First-principles data

Compound & Space group & Functional & Calculated smallest valence-to-conduction band gap at the same k-point [eV] \\
\hline
InGaB2N4 & Amm2 & PBE0@PBE & 3.803 \\